Calculated properties

We ran PET-OMAD-S+D3(BJ) (machine-learned potential) on Hg4Br5ClI2 (Fmm2, No. 42) (remark: doubtful: the cell and its end members may not have kept one structure) and found that its energy of mixing from Hg2Br3I and Hg2Cl3I in the Pmm2 structure is 1.337 meV/atom.